First-principles data

According to PET-MAD-S 1.6 (machine-learned potential), Ga2GeTe4 (I-4m2) has a formation energy per atom of -0.06 eV per atom.
According to r2SCAN, K2SnSeTe (P21/m) has an average volume per atom of 39.4 A^3/atom.
At the r2SCAN level, the cadmium osmium bromide CdOsBr6 (R-3) shows a formation energy per atom of -0.56 eV per atom.
At the PET-OMat-S (machine-learned potential) level, the copper cadmium gallium telluride CuCd2GaTe4 (Pmn21) (remark: without LO-TO splitting) shows a top zone-centre optical mode of 192 cm-1.
According to r2SCAN, the calcium rhodium zinc oxide Ca2RhZnO6 (C2/m) (under 10 GPa pressure) has a strong-absorption edge at α = 10 × 10⁴ cm⁻¹ of 0.703 eV, a reflectivity at 589 nm of 22.71 %, a refractive index n (λ = 589 nm) of 1.775, a k at 589 nm of 1.219, a refractive index n (λ = 193 nm) of 1.398 and a k at 193 nm of 0.741.
According to WC, the cesium erbium sulfide CsErS2 (R-3m) has a maximum site-projected spin moment of 2.695 μ_B.
In the lab, unstrained BaZrO3 (cubic perovskite, Pm-3m) shows a static permittivity of 43. According to PBEsol, cubic perovskite BaZrO3 (ε_biax = -1% in the (110) plane) has a static dielectric constant ε0 of 71.9.
At the r2SCAN level, a nanosheet of hafnium zirconium tantalum sulfide HfZrTaS6 (in-plane εxx = εyy = +1.2%) shows a mean nearest-neighbor separation of 2.508 Å, a thickness t measured between outermost atomic centres of 2.931 Å, a minimum distance from Zr to its nearest neighbors of 2.558 Å and a longest Zr–neighbour distance in the first coordination sphere of 2.592 Å.